Nb$_{3}$IrPt$_{2}$(101) slab (P4/mmm), 5.5-Å-thick slab
functional: DFT (PBEsol)
surface energy: 2.81 J/m²

AgBiF$_{4}$ (I4$_{1}$md)
functional: PET-MAD-S 1.6 (machine-learned potential)
lowest optical phonon at the zone centre (negative if imaginary): -59.87 cm⁻¹

Ca$_{5}$CoO$_{6}$ (C2/m), neutral Ca-site vacancy ($\mathrm{V_{Ca}}$) (site 1 of 3), vs. pure elements, 36 atoms/cell
functional: r2SCAN meta-GGA
formation energy: 5.56 eV

LaHfGe$_{3}$(11$\bar{2}$0) slab (P6$_{3}$/mmc), 12.8-Å-thick slab
functional: r2SCAN meta-GGA
work function: 4.17 eV

TaRh$_{2}$Al(110) slab (P4/mmm), 6.1-Å-thick slab
functional: HSE03
remark: doubtful: it includes the strain energy of another functional's geometry
surface energy: 2.54 J/m²

LaCeCoNiN (Imma)
functional: DFT (PBEsol)
density of states within about 0.4 eV of the Fermi level: 1.977 states/eV per atom
spin polarisation near the Fermi level: 25.21 %
largest spin moment on one atom: 0.352 μB
energy of mixing from La2CoNiN and Ce2CoNiN in the P4/mmm structure: 19.41 meV/atom

BaSr$_{2}$O$_{3}$ (Immm)
functional: HSE06 hybrid DFT
lattice constant a: 3.721 Å
lattice constant b: 5.293 Å
lattice constant c: 11.24 Å
density: 5.406 g/cm³
mean distance to the nearest neighbour: 2.575 Å
shortest distance between two atoms: 2.539 Å

Cd$_{7}$S$_{4}$Se$_{3}$ (R3), Zn at the Cd position ($\mathrm{Zn_{Cd}}$) (site 3 of 3), substitution level 1/14
functional: r2SCAN meta-GGA
lattice constant a: 10.43 Å
lattice constant c: 9.618 Å
change in volume per atom: 0.049 %

CoNi$_{3}$Ge$_{2}$Si$_{2}$ (Amm2), neutral Si-site vacancy ($\mathrm{V_{Si}}$) (10-fold site), vs. pure elements, 32 atoms/cell
functional: DFT-LDA
remark: doubtful: it includes the strain energy of another functional's geometry
formation energy: 2.62 eV

Sc$_{2}$ZrIn (I$\bar{4}$m2)
functional: MACE-MPA-0 (machine-learned potential)
shear modulus (Hill average): 40.44 GPa
Young's modulus (Hill average): 101.7 GPa
elastic constant C11: 100.1 GPa
elastic constant C12: 61.82 GPa
elastic constant C13: 50.03 GPa
elastic constant C33: 106.9 GPa

Zn$_{15}$CdS$_{10}$Te$_{6}$ (Cm), near pair
functional: DFT-LDA
remark: doubtful: it includes the strain energy of another functional's geometry
interaction energy of the pair (negative for attraction): -0.015 eV

RbYbO$_{2}$ (R$\bar{3}$m), F at the O position ($\mathrm{F_{O}}$), substitution level 1/14
functional: HSE06 hybrid DFT
density of states within about 0.4 eV of the Fermi level: 0.134 states/eV per atom